DFT results

Calculations on rhombohedral PtCu2Be8Zn (R3m) with DFT (r2SCAN) yield a magnetization M of 0.00 μB/atom.

With r2SCAN+U, we obtain for tetragonal MgCo2O4 (magnesium cobaltite) (P4122) an E_f of -1.71 eV atom⁻¹.